First-principles data

crystal & space group & case & theory & remark & result \\
\hline
ThPdSi & I4$_{1}$md & - & DFT-r2SCAN & - & bulk modulus K 131 GPa \\
MnAs$_{2}$O$_{6}$ & P$\bar{3}$1m & - & DFT-r2SCAN & - & bulk modulus K 155 GPa \\
Sr$_{3}$AgSn$_{3}$ & C2/m & - & DFT-PBEsol & - & cell volume per atom 30.4 Å^3/atom \\
CrCoP & Pnma & - & DFT-r2SCAN & - & cell volume per atom 12.4 Å^3/atom \\
(102)-oriented Cu$_{2}$GaAlS$_{4}$ surface & I$\bar{4}$ & - & r²SCAN+rVV10 & - & γ$_{surf}$ 0.82 J m-2 \\
CdZn$_{4}$O$_{5}$ & I$\bar{4}$m2 & - & HSE06+D3 & - & total magnetic moment per atom 0.00 μB/atom \\
(110)-oriented PdCrTiO$_{6}$ surface & P4$_{2}$nm & - & r²SCAN+U & with the H2O split & H$_{2}$O adsorption energy at a metal or metalloid cation site -1.37 eV; CO adsorption energy minus H$_{2}$O adsorption energy on a metal/metalloid cation 0.85 eV \\
Li$_{2}$GaBO$_{4}$ & I$\bar{4}$ & - & DFT-r2SCAN & - & crystallographic density D$_{x}$ 3.70 g/cm3; cohesive energy per atom 5.30 eV per atom \\
InAlN2 & Pna21 & - & the study of doping limits (r²SCAN+rVV10, against HSE06's band edges) & - & E$_{CBM}$ − E$_{pin}$ for n-type doping -1.34 eV; p-type Fermi level limit above E$_{v}$ 0.21 eV \\
KSrTa$_{2}$O$_{6}$ & P4/mmm & - & a learned potential, on slabs that it relaxed and DFT didn't & - & ⟨γ⟩_Wulff (MLIP-relaxed slabs, not DFT-relaxed) 1.459 J m-2; surface area share of the dominant form in the equilibrium morphology (slabs relaxed by ML potential, not DFT) 38 %; equilibrium crystal shape (ECS) flatness (slabs relaxed by ML potential, not DFT) 1; elongation of the Wulff construction from slabs optimized with a machine learning interatomic potential but not with DFT 1.06; Wulff particle sphericity Ψ (surface slabs relaxed by a machine-learning force field, not DFT) 0.93 \\
Ti$_{3}$GeO$_{8}$ & C222 & - & r²SCAN+rVV10 & - & E$_{f}$ -2.97 eV per atom \\
Zr2VAl3 & R-3m & (12-32) surface & DFT-PBEsol & - & γ$_{surf}$ 2.07 J m-2 \\